Calculated properties

Task: estimate the r2SCAN+rVV10 result for the Pt(111)/w-Al0.67Sc0.33N(0001)/Pt(111) capacitor in short circuit (8 cation planes thick, ordered alloy with zigzag chains of the rarer cation, fcc Pt strained to fit the film, abrupt single-domain model, with 1 N removed and 1 O added for each outermost cation at its top interface, polarized toward the top interface, planes counted from the interface that the polarization points away from) (remark: not checked against measurements).
Answer: cation–anion polar displacement along the film normal in cation plane 7 0.42 Å

Q: What does DD-RSH-CAM give for Pt_Al in ordered In0.25Al0.75As in P-43m, #215 (an ordered alloy) (remark: spin-orbit coupling matters here, and is left out; less sure for a partly filled d or f shell)?
A: The donor level (1+/0) above Ev is 0.52 eV, the donor level (1+/0) below Ec is 1.73 eV, the acceptor level (0/1-) above Ev is 1.02 eV, the acceptor level (0/1-) below Ec is 1.24 eV, the double acceptor level (1-/2-) above Ev is 1.77 eV and the double acceptor level (1-/2-) below Ec is 0.49 eV.

Task: estimate the HISS result for an O vacancy near the interface of orthorhombic HfO2(100) on amorphous SiO2 (0.3 Å into the orthorhombic HfO2 from interface 1, at a site bonded to 2 Hf + 1 Si, Fermi level at the VBM of orthorhombic HfO2, against O2 molecules) (remark: one site in one model; not checked against measurements).
Answer: formation energy of the defect with charge q = +2 -3.01 eV, formation energy of the defect with charge q = 0 5.90 eV, formation energy of the defect with charge q = -1 11.64 eV and formation energy of the defect with charge q = -2 17.51 eV

Q: What does r2SCAN give for H interstitial at the As core of the vacancy-type Frank partial in GaAs in F-43m, #216 (Burgers vector 1/3⟨111⟩, line along ⟨110⟩, fault plane (111), lowest core structure found, one defect per 16.0 Å of line)?
A: The nearest-neighbor distance of H in bulk, q = +1 is 1.54 Å and the Löwdin partial charge of H in the bulk for the +1 charge state is -0.03 e.

Q: What does HSE06 on r2SCAN geometries give for an extra Ni atom in organosilicate glass (SiCOH) with one methyl group to each Si (charge +1, mean over cells) (remark: not checked against measurements; the glass is a bond-switching model)?
A: The activation barrier for moving 10 Å from the ground-state site is 1.00 eV.

Task: estimate the transition-state theory on r2SCAN+rVV10 result for the reaction Si-H + H2 → Si-H + H2 of one molecule with one Si-H bond in hydrogenated amorphous silicon carbonitride (SiCN:H) with 21% H (modelled as Si46N32C26H28) (at one 1.46 Å bond picked for a low product, with the attacked Si bonded to 1 H, 2 N and 1 C, and the leaving H to 1 Si) (remark: not checked against measurements; the glass is a bond-switching model; other bonds change too; this glass's gap and easiest reactions may be those of defects; may be several orders of magnitude too high; no tunnelling or back reaction).
Answer: lg k at 25 °C (rate constant k in s⁻¹, reactant molecule already beside the bond) -32.6 and log10 of the reaction rate per bond in s⁻¹ at 25 °C, in equilibrium with the gas at 1 bar -33.6

Task: estimate the r2SCAN+rVV10 result for the etch step (*O)SnF3 + H2O(g) → *OH + SnF3(OH)(g) (H2O breaking the last Sn-O back bond; once the site has reacted with 2 HF; Sn in place of the reacting Si atom; the site also has a dative bond to *OH) on OH-terminated SiO2(101) (α-cristobalite, single silanols, 4.9 OH nm⁻²) (1.63 nm² cell) (remark: this method missed its lab check on barriers; a better way to the gas may need less; a higher saddle may lie on the way; other bonds change too; the saddle may be that of another motion).
Answer: maximum energy increase from any state to any later state along the reaction path, counting desorption 2.51 eV

Task: estimate the HSE06 result for interstitial O near the interface of orthorhombic Hf0.5Zr0.5O2(100) on amorphous SiO2 (4.4 Å into the amorphous SiO2 from interface 1, bonded to 2 Si at charge 0, bonded to 2 Si at charge -2) (remark: one site in one model; the defect moves or rebonds away from this site; this method missed its lab check; includes rebonding).
Answer: vertical transition level εv(-1 → 0) above the orthorhombic Hf0.5Zr0.5O2 valence band maximum 0.33 eV, reorganisation energy released in charge state 0 after vertical charge transition from -1 2.70 eV and mass-weighted displacement ΔQ between charge states 0 and -1 6.9 amu^½ Å

Q: What does DD-r2SCAN give for V_Hf in ordered Hf0.5Zr0.5O2 in Pc, #7 (net spin 0 μB at charge 0 and 1 μB at charge -1) (remark: the same atoms are lower as another defect; a lower electronic state was found; one vibration describes it poorly; such values missed their lab check)?
A: The SHR in charge state 0, from the geometry of charge state -1 is 29, the 1D effective phonon energy ħΩ, charge 0, 0/-1 CCD is 86 meV, the SHR in charge state -1, from the geometry of charge state 0 is 120 and the 1D effective phonon energy ħΩ, charge -1, 0/-1 CCD is 33 meV.

Task: estimate the HISS result for a missing In atom near the HfO2/InAs(001) interface, In-terminated on the InAs side (1.0 Å into the InAs from interface 2, the lower cation-terminated (001) face of InAs against HfO2, at a site bonded to 2 As + 2 O) (remark: one site in one model; the defect moves or rebonds away from this site; includes a wider rearrangement of the stack; the same calculation in HSE06 missed its lab check).
Answer: spacing of the (q/q−1) and (q+1/q) charge transition levels, U_eff = ε(q/q−1) − ε(q+1/q), at q = -1 0.80 eV and spacing of the (q/q−1) and (q+1/q) charge transition levels, U_eff = ε(q/q−1) − ε(q+1/q), at q = -2 -0.88 eV

Task: estimate the harmonic transition-state theory on rev-vdW-DF2 result for the reaction Hf(cyclo[C(CH2)CHCHCHCH])(CH3O)(MeCp)(CH3)* → Hf(CH3O)(MeCp)(CH3)* + cyclo[C(CH2)CHCHCHCH]* on Si-terminated HfSi(210) (axes b < c < a) (remark: this method missed its lab check on barriers; an adsorbate's ring lies on the surface, and has nearly left its metal).
Answer: log10(k1/s⁻¹), forward step, T = 200 °C 7.8, log10(k1/s⁻¹), forward step, T = 300 °C 8.6 and log10(k1/s⁻¹), forward step, T = 400 °C 9.2

Task: estimate the PBEsol result for the polar Pca2₁ phase of Hf0.75Zr0.25O2 with 6.25 cat.% Gd and compensating vacancies on 1.56% of O sites (stress-free, one quasi-random Hf23Zr7Gd2O63 cell) (remark: not checked against measurements).
Answer: bulk modulus K (VRH) 208 GPa and Hill-averaged shear modulus 101 GPa

Task: estimate the DD-PBE0 on HSE06 geometries result for the (N_O–Ag_Zn) defect complex in zincite (ZnO) (charge +1, spin 1/2, about Cs symmetry, nucleus: O with 4 Zn at 1.94 to 1.98 Å, 4.08 Å from the atom with the most spin, mean of 2 alike) (remark: this charge is never the stable one; the ground state is unsure).
Answer: isotropic part of the ¹⁷O hyperfine tensor 9.22 MHz, anisotropic ¹⁷O hyperfine coupling constant b (A∥ = a + 2b) 2.37 MHz, e²qQ/h for ¹⁷O -0.74 MHz and ∫(ρ↑ − ρ↓) dV over the atom's Voronoi cell -0.016 electrons

Q: What does r2SCAN+rVV10 give for a Hf monomer at a close-packed step on Ag(100) (remark: this method missed its lab check on metal adatoms; the adatom is metastable, as it's lower once it enters or rearranges the surface)?
A: The E_ads(step foot) relative to the gas-phase atom (negative = exothermic) is -4.200 eV.

Q: What does r2SCAN give for Cl diffusion along the coincidence interface of Cu(111) with N-terminated wurtzite AlN(000-1) (matched at 13:9 surface cells, rotated by 13.9°, AlN strained by -2.2% and -2.2%) (remark: this method missed its lab check; an idealized interface; the cell's two interfaces act on each other across the thin layer)?
A: The substitutional chlorine energy relative to the most stable chlorine state there is 0.11 eV, the energy difference between the substitutional Cl–vacancy pair on Cu sites and the most stable state of Cl there is 0.41 eV and the energy penalty for Cl as an interstitial or interstitialcy relative to its most stable state there is 0.00 eV.

Task: estimate the r2SCAN+rVV10 result for polar orthorhombic ZrO2 (space group Pca2_1) with 3.12% of the cations replaced by Sr and 3.12% by W (stress-free, one quasi-random Zr30SrWO64 cell, uniform polarization reversal with the polar and spacer layers swapping roles) (remark: not checked against measurements).
Answer: ferroelectric switching barrier 30.8 meV per formula unit, energy difference between the reversed and initial states at fixed dopant positions 0.4 meV per formula unit and c-axis spontaneous polarization, half the polarization change on switching 52.4 μC/cm²

Q: What does B3LYP-D4/C-PCM give for the second transition state in the aqueous cleavage of the Ti-O bond of TiF3-OSi(OH)3 (a cluster model of a silicate of Ti) by HF with H3O⁺ (3 further explicit waters, etchant at 1 mol/L, its parts already together, a path on which the metal first binds the new group; at this point: H transfer)?
A: The Ti–O distance to the leaving group is 2.065 Å and the magnitude of the imaginary vibrational frequency is 500 1/cm.

Q: What does CCSD(T)//ωB97X-D3(BJ) give for the gas-phase dissociative ionization e⁻ + GaMe2(nBu) → GaMe(nBu) + CH3⁺ + 2 e⁻ (remark: not checked against measurements)?
A: The 0 K thermochemical limit for the reaction is 13.07 eV.

Task: estimate the r2SCAN-D4/SMD//B3LYP-D4 result for aqueous-phase F⁻-induced B–O cleavage of the borosilicate glass model B(OH)2–OSi(OH)3 (1 further explicit water, etchant at 1 mol/L, associative path) (remark: this method missed its lab check; the change with temperature is unreliable; with so few waters the barrier may be far off).
Answer: log10 of the per-bond transition state theory rate in s⁻¹ at 80 °C in 1 M etchant 1.7

Q: What does HSE06 give for an O vacancy with added F near the interface of Al2O3 on In0.5Ga0.5As(110) (0.3 Å into the amorphous Al2O3 from interface 1, the upper (110) face of In0.5Ga0.5As against Al2O3) (remark: one site in one model; includes a wider rearrangement of the stack; not checked against measurements)?
A: The energy gain on capture of a free F atom (positive if bound) without change of the charge state 0 is 3.49 eV, the binding energy (BE) relative to gas-phase atomic F (EF − E_VBM = 0 in In0.5Ga0.5As, positive means bound) is 4.51 eV, the Eb vs. free F atom (EF = Ev + Eg/2 in In0.5Ga0.5As, > 0 if bound) is 4.25 eV and the BE w.r.t. free F atom (positive = bound, EF at In0.5Ga0.5As CB edge) is 3.99 eV.

Task: estimate the r2SCAN+rVV10 result for a freestanding (-111)-oriented monoclinic HfO2 (P21/c) thin film with a thickness of 6 cation layers (with 2 H2O taken up on each face, doped with 1 La for Hf and 1 interstitial H per 44 Å² cell, dopants in the second cation layer) (remark: not checked against measurements; sensitive to the arrangement of H; the k-mesh can miss a band edge).
Answer: ionisation energy I for the face near the dopant sites 6.31 eV, far-side ionization potential (IP) 6.56 eV, E_vac − E_CBM at the surface near the dopants 1.69 eV, electron affinity of the far surface 1.94 eV and calculated energy band gap (counting any surface states) 4.62 eV

Q: What does ωB97M-V/C-PCM//B3LYP-D4 give for H3O⁺-mediated hydrolytic rupture of the Ge–N bond of the oxidized germanium nitride surface model GeF3-NHGe(OH)3 in aqueous acid (3 further explicit waters, etchant at 1 mol/L, associative path) (remark: this method missed its lab check; the change with temperature is unreliable; probably too high, as the hydronium must stay beside the bond)?
A: The log10 of the per-bond transition state theory rate in s⁻¹ at 80 °C in 1 M etchant is 2.8 and the log10 of the per-bond transition state theory rate in s⁻¹ at 160 °C in 1 M etchant is 2.4.

Q: What does harmonic transition-state theory on r2SCAN+rVV10//rev-vdW-DF2 give for the reaction Hf(NH2)Cp2Cl2* → Hf(NH2)Cp2Cl* + Cl* on Hf/N-terminated HfN(100) (remark: the same calculation in rev-vdW-DF2 missed its lab check on barriers; an adsorbate's ring lies on the surface, and has nearly left its metal)?
A: The log10(k1/s⁻¹), forward step, T = 200 °C is 7.0, the log10(k1/s⁻¹), forward step, T = 300 °C is 8.0 and the log10(k1/s⁻¹), forward step, T = 400 °C is 8.7.

Task: estimate the HSE06 ΔSCF on r2SCAN+rVV10 geometries result for a surface O atom (bonded to H and Hf, and to B of the adsorbate; 0.1 Å above the adsorbate-free surface's top heavy atom) beside intact adsorbed BMe3 on hydroxylated monoclinic HfO2(-111), with 2.3 terminal OH and 2.3 bridging OH per nm² (coverage 0.76 per nm²) (remark: its lab check passed, but had no case like this).
Answer: O 1s core-level binding energy (CLBE, from the surface's pre-adsorption vacuum level, aligned to one measured peak) 536.80 eV and ΔEB(O 1s) relative to the substrate line 1.61 eV